First-principles data

With r2SCAN on HSE06 geometries, we obtain for Ti on Mg's site next to a vacancy of O in MgO (space group Fm-3m) (charge -1, spin 3/2, about C4v symmetry, nucleus: Mg with 5 O at 2.11 to 2.15 Å, 2.81 Å from the atom with the most spin, mean of 4 alike) (remark: the isotropic part lacks core polarization) an isotropic ²⁵Mg hyperfine coupling a of -7.89 MHz and an axial ²⁵Mg hyperfine coupling b (A∥ = a + 2b) of -0.72 MHz.